MgZn3Se4 (space group P-43m), La on Zn's site, an ordered alloy by HSE06 → shortest La–Se bond length, q = +1 2.82 Å, La displacement from the ideal lattice site, charge state +1 0.04 Å